Calculated properties

At the r2SCAN+rVV10 level, a (20$\bar{1}$)-oriented surface of BiIn$_3$S$_6$ (bismuth indium sulfide) in #11 shows an E$_{surf}$ of 0.5 J/m².
At the r2SCAN level, the (10-13) surface of MgIr2 in P63/mmc shows an E$_{surf}$ of 2.0 J/m².
According to r2SCAN+rVV10, a (010)-oriented surface of Rb$_2$PtAs$_2$ (rubidium platinum arsenide) in #63 has an E$_{surf}$ of 0.3 J/m².
According to r2SCAN+U, a (110)-oriented surface of CaMnSi$_2$O$_6$ in #15 has an E$_{surf}$ of 0.8 J/m².
At the r2SCAN+rVV10 level, a (010)-oriented surface of ScAl$_7$N$_8$ (scandium aluminum nitride) in #8 shows an E$_{surf}$ of 3.4 J/m².
At the r2SCAN level, a (01$\bar{1}$2)-oriented surface of SrRh$_{12}$B$_6$ (strontium rhodium boride) in #166 shows an E$_{surf}$ of 2.1 J/m².
At the r2SCAN level, the (113) surface of LaIr2Al2 in P4/nmm shows an E$_{surf}$ of 1.6 J/m².
At the r2SCAN level, a (11$\bar{2}$2)-oriented surface of intermetallic ThMn$_2$Co$_3$ in #191 shows an E$_{surf}$ of 1.9 J/m².
At the r2SCAN level, a (201)-oriented surface of intermetallic Fe$_{13}$Ir$_3$ in #123 shows an E$_{surf}$ of 2.7 J/m².
At the r2SCAN level, a (10$\bar{1}$1)-oriented surface of CaGe$_3$Se$_4$ in #160 shows an E$_{surf}$ of 0.3 J/m².
At the r2SCAN level, the (112) surface of NaIrIn5 in P4/mmm shows an E$_{surf}$ of 0.7 J/m².
At the r2SCAN level, the (210) surface of Ba5Mg4Ag4 in I4/m shows an E$_{surf}$ of 0.5 J/m².